AlH2Br* → AlHBr* + H* on Mo(110) | harmonic transition-state theory on r2SCAN+rVV10//rev-vdW-DF2 (remark: the same calculation in rev-vdW-DF2 missed its lab check on barriers) | log10 of the forward rate constant in s⁻¹ at 200 °C: 12.8 | log10 of the forward rate constant in s⁻¹ at 300 °C: 12.8 | log10 of the forward rate constant in s⁻¹ at 400 °C: 12.8 | log10 γ at 300 °C, γ = reaction probability per gas-surface collision: 0.0
the gas-phase dissociation ZrCl4(CO) → ZrCl4 + CO | ωB97M-V//ωB97X-D3(BJ) (remark: not checked against measurements) | bond dissociation energy (BDE) at 0 K: 0.23 eV
ZB InP, Zr substituting for In (Zr_In), charge state +1 | DFT (PBEsol) | nearest-neighbor Zr–P distance (4 P atoms): 2.53 Å | harmonic zirconium–phosphorus stretch constant for the 4 closest phosphorus atoms: 7.5 eV/Å²
elementary step HCOOH* + F* → HCOO* + HF* on Rh(111) | harmonic transition-state theory on RPBE//rev-vdW-DF2 (remark: a lower minimum than the products' lies just after the saddle) | log10 of the reverse rate constant in s⁻¹ at 300 °C, per site at unit coverages: 6.9